Computed values

Compound  Theory  Remark  Migration barrier of the pair of substitutional Ag and a vacancy on Au sites (along [1-10]) [eV]  Migration barrier of the pair of substitutional Ag and a vacancy on Au sites (along [11-4]) [eV]  Migration barrier of the Ag interstitial or interstitialcy (along [11-4]) [eV]
Ag transport along the Σ9 (221) symmetric [1-10]-tilt grain boundary in face-centered cubic Au  r²SCAN  this method missed its lab check  0.42  0.52  0.50